Simulation summary

[r2SCAN meta-GGA] Sm3Mg2In (P-3m1, #164): shear modulus = 24 GPa, Young's modulus = 61 GPa
[r2SCAN meta-GGA] cobalt digermanide (Cmce, #64): shear modulus = 77 GPa, Young's modulus = 197 GPa
[r2SCAN meta-GGA] In4GeSb2Te (I-42m, #121): shear modulus = 21 GPa, Young's modulus = 55 GPa
[r2SCAN meta-GGA] cubic nickel diarsenide: shear modulus = 75 GPa, Young's modulus = 187 GPa
[r2SCAN meta-GGA] Ba3Cr2Se6 (R-3c, #167): shear modulus = 27 GPa, Young's modulus = 69 GPa
[r2SCAN+rVV10] BaCd (Cmcm): shear modulus = 7 GPa, Young's modulus = 18 GPa
[r2SCAN meta-GGA] ferrous pseudobrookite (FeTi2O5): shear modulus = 62 GPa, Young's modulus = 168 GPa
[r2SCAN meta-GGA] zinc orthosilicate (I-42d, #122): shear modulus = 47 GPa, Young's modulus = 127 GPa
[r2SCAN meta-GGA] LuPd2Si (Pnma): shear modulus = 58 GPa, Young's modulus = 153 GPa
[r2SCAN meta-GGA] CuAlTeS (I212121, #24): shear modulus = 31 GPa, Young's modulus = 80 GPa
[r2SCAN meta-GGA] Cu2In2SiS6 (Cc, #9): shear modulus = 28 GPa, Young's modulus = 71 GPa
[r2SCAN+rVV10] PbSn3Se4 (Pm, #6): shear modulus = 19 GPa, Young's modulus = 48 GPa
[r2SCAN meta-GGA] Sr4AuZn3 (P4/mmm, #123): shear modulus = 19 GPa, Young's modulus = 47 GPa
[r2SCAN meta-GGA] Ca2RuH6 (Fm-3m, #225): shear modulus = 45 GPa, Young's modulus = 108 GPa
[r2SCAN meta-GGA] Be2Si2AsP3 (C2, #5): shear modulus = 73 GPa, Young's modulus = 175 GPa
[r2SCAN meta-GGA] K2Zn6O7 (Pnnm, #58): shear modulus = 38 GPa, Young's modulus = 102 GPa
[r2SCAN meta-GGA] zinc tin nitride (P3m1, #156): shear modulus = 75 GPa, Young's modulus = 198 GPa
[r2SCAN+rVV10] chalcopyrite AgGaS2 (I-42d): shear modulus = 18 GPa, Young's modulus = 51 GPa [lab value: shear modulus = 19 GPa, Young's modulus = 52 GPa]
[r2SCAN meta-GGA] CePd2Ga3 (P6/mmm, #191): shear modulus = 55 GPa, Young's modulus = 143 GPa
[r2SCAN meta-GGA] Mg3Pd4Au (Cmmm): shear modulus = 50 GPa, Young's modulus = 132 GPa
[r2SCAN+U] NiVO4 (C2/c, #15): shear modulus = 54 GPa, Young's modulus = 136 GPa
[r2SCAN+rVV10] cubic La2O3 (Ia-3): shear modulus = 42 GPa, Young's modulus = 113 GPa
[r2SCAN+rVV10] Ti3Zn2O (P4132): shear modulus = 104 GPa, Young's modulus = 255 GPa
[r2SCAN meta-GGA] Y4ThN5 (I4/m, #87): shear modulus = 114 GPa, Young's modulus = 280 GPa